Computed values

r²SCAN on r²SCAN+rVV10 geometries predicts that an O atom (bonded to H and O; donating an H bond to O) of intact adsorbed H2O2 on TiO2(001) (anatase, hydroxylated, terminal OH at 4.7 nm⁻²) (adsorption density 0.78 nm⁻²) (remark: the real surface's full reconstruction is left out; less sure, as electrons probably drifted into a level that the hole pulls down) has a Bader charge of O (with the core hole, counting its charge) of -0.56 e and an adsorbate's gain of Bader electrons with the core hole (which overstates the charge transfer) of 0.32. r²SCAN on r²SCAN+rVV10 geometries predicts that a surface O atom (bonded to 2 Ga, and to Si of the adsorbate; 0.6 Å below the adsorbate-free surface's top heavy atom) beside the adsorbed product of the step O-H* + Si2Cl6 → O-Si(SiCl3)Cl2* + HCl (SiCl3 = trichlorosilyl) on (010)-oriented β-Ga2O3 with a hydroxylated surface (terminal OH: 5.8 × 10¹⁴ cm⁻², bridging OH: 5.8 × 10¹⁴ cm⁻²) (adsorption density 0.73 nm⁻²) (remark: the product may have lower forms) has a Bader charge of O (ground state) of -1.45 e and a Bader charge of O (with the core hole, counting its charge) of -0.87 e.